DFT results

monoclinic CoFeSiSn<sub>3</sub> in C2, No. 5; DFT (PBEsol); mean distance from Sn to its 15 nearest neighbours: 3.043 Å; mean distance from Si to its 15 nearest neighbours: 3.036 Å